First-principles data

With r2SCAN with semicore states, we obtain for a Ga atom (bonded to 5 O at 1.87 to 2.14 Å) in amorphous In-Ga mixed oxide with a molar In-to-Ga ratio of 2:1 (defect-free, quenched sample 8) (remark: such values missed their lab check; a learned potential made the glass) a ⁷¹Ga quadrupolar coupling constant C_Q of 16.7 MHz.

With r2SCAN ΔSCF, we obtain for a Ga atom (neighbours O at 1.81, 1.84, 1.86 and 1.90 Å; nearest metal Ga at 2.70 Å; 3.43 Å from the defect) at an O vacancy (charge +2; the missing O was bonded to 1 In and 2 Ga; nearest metals Ga at 2.1 Å, In at 2.1 Å, Ga at 2.2 Å, Ga at 2.6 Å and Ga at 3.4 Å) in amorphous In-Ga mixed oxide with a molar In-to-Ga ratio of 1:2 (remark: not checked against measurements; a learned potential made the glass; without the cell's charged background, about 0.2 eV higher per unit of positive charge) a Ga 2p chemical shift in binding energy, referenced to the average of all Ga sites in the defect-free film of 0.41 eV.

With r2SCAN on r2SCAN+rVV10 geometries, we obtain for an Al atom (in CH3Al; bonded to C, and to 3 Rh of the surface) of the adsorbed product of the step AlMe2* → AlMe* + Me* (earlier: AlMe3 monomer dissociates at its bond to Me) on bare Rh(111) (coverage 1.01 per nm²) (remark: the product may have lower forms) a net Bader charge of the aluminum atom in the ground state of 1.95 e, a net Bader charge of the core-ionized aluminum atom, core-hole charge included of 1.10 e and a screening electrons gained by the adsorbate with the core hole (Bader count, which overstates charge transfer) of 1.70.

Calculations on a surface Ga atom (bonded to 3 As, and to Cl of the adsorbate; 0.4 Å below the adsorbate-free surface's top heavy atom) beside intact adsorbed AlMe2Cl on clean (110) surface of GaAs (coverage 0.74 per nm²) with r2SCAN on r2SCAN+rVV10 geometries yield a net Bader charge of the gallium atom in the ground state of 0.80 e and a net Bader charge of the core-ionized gallium atom, core-hole charge included of 0.76 e.

Calculations on the reaction W-O + HBr → W-Br + H-O of one molecule with one W-O bond in amorphous WO3 (at one 1.7 Å bond picked for a low transition state, with the attacked W bonded to 5 O, and the leaving O to 1 W) with r2SCAN+rVV10 (remark: a learned potential made the glass; other bonds change too; its cells are open ones, with large voids; the attacked bond doesn't fully break) yield a zero-point vibrational energy correction to the reaction energy (isolated molecule and bare glass as reactants) of 0.13 eV.

With ωB97M-V/C-PCM//B3LYP-D4, we obtain for the aqueous oxidation of the Si-Si bond of SiF-Si across the dimer of a nine-atom cage cut from Si(100) and capped with H (a cluster model of silicon) by HO2⁻ (3 further explicit waters, etchant at 1 mol/L, multistep oxidation) (remark: this method missed its lab check) a G<sub>rel</sub> of the intermediate (adduct, 25 °C, separated reactants as reference) of -26.8 kJ mol⁻¹ and a ΔG‡ of TS2 for Si–O formation with Si–Si cleavage, O–O cleavage and H transfer at 25 °C, measured from the separated reactants of -5.0 kJ mol⁻¹.

With rev-vdW-DF2, we obtain for C<sub>6</sub>H<sub>6</sub>(ads) → CHCHCHCHCHCH(ads) on Pt(111) a C···C distance in the TS, breaking bond of 2.07 Å, a magnitude of the imaginary vibrational wavenumber at the saddle point, slab kept rigid of 418 1/cm, a Q<sub>ads</sub>^TS (Bader, net) of 0.05 e and a ZPE difference between transition state and initial state of -0.10 eV.

Calculations on a N atom occupying a Se lattice site next to a Se vacancy in zincblende ZnSe (charge -1, Cs symmetry, local vibrational mode: the highest of 4, mainly a stretch of Zn-N) with r²SCAN (remark: the structure may be metastable in r2SCAN) yield a harmonic vibrational wavenumber of 595 1/cm, a harmonic frequency calculated in the 64-atom host supercell with one k-point of 596 1/cm and a harmonic vibrational frequency with the defect's ¹⁴N replaced by ¹⁵N of 576 1/cm.

Calculations on TiO<sub>2</sub>:Ga,Mo (rutile, 2 Ga_Ti + 1 Mo_Ti in 16 f.u.) (lowest arrangement found, stress-free, space group Cm) with r2SCAN+rVV10 (remark: not checked against measurements) yield an O character of the VBM of 0.98.

With PBEsol ΔSCF on r2SCAN geometries, we obtain for a Sr atom occupying a La lattice site in rhombohedral perovskite LaAlO<sub>3</sub> (charge -1, atom: O with 2 Al at 1.89 Å, 1 Sr at 2.58 Å and 3 La at 2.66 to 2.78 Å, 2.6 Å from the defect) (remark: such values missed their lab check) a change in oxygen 1s binding energy from its perfect-crystal value of -0.21 eV.

Calculations on aqueous-phase Si–Cl bond cleavage by H2O in a Si(SiH<sub>3</sub>)<sub>3</sub>–Cl cluster representing silicon after halogen etching (4 further explicit waters, in pure water, associative path) with PBE0-D3(BJ)/SMD//B3LYP-D4 (remark: this method missed its lab check) yield a Gibbs free energy barrier at 25 °C (largest rise from the reactants or any preceding minimum) of 33.7 kJ mol⁻¹ and a log10 of the pseudo-first-order Eyring rate constant per bond in s⁻¹ at 25 °C in pure water of 6.9.

Calculations on a Rh atom occupying an In lattice site in InAl<sub>3</sub>P<sub>4</sub> (P-43m) (an ordered alloy) with G0W0@r2SCAN + r2SCAN relaxation energies (remark: less sure for a partly filled d or f shell; the host's gap may be too narrow; not converged with the cell's size; not checked against measurements) yield a (2+/+) defect level above the top of the valence band of 0.33 eV.